Task: estimate the PBEsol result for the magnesium hafnium zirconium oxide Mg₃Hf₂ZrO₉ (Cmmm).
Answer: atomic volume 13.6 Å^3/atom

Task: estimate the TASK result for the tin indium bismuth selenide SnInBiSe (P3m1).
Answer: direction-averaged hole mass mh (harmonic mean) 0.236 m_0